DFT-HSE06 gives SrInSiH (P3m1, #156) a calculated band gap of 0.98 eV.
DFT-r2SCAN predicts that Mg4NbPN6 (Cm, #8) (fixed Mg4AsPN6 cell) has a calculated band gap of 2.78 eV.
HISS+SOC gives Zr3S4Se2 (P3m1) a calculated band gap of 1.49 eV.
DFT-HSE06 predicts that Sc2AgP2O (C2/m, #12) has a calculated band gap of 0.00 eV.